Calculated properties

formula & case & method & remark & energy relative to 0.75 perovskite BaTiO3 + 0.25 perovskite KTaO3 [meV per formula unit] \\
\hline
perovskite BaTiO3 with 2 K for Ba and 2 Ta for Ti in 8 formula units & one quasi-random cell, stress-free & PBEsol & not checked against measurements & 38.9 \\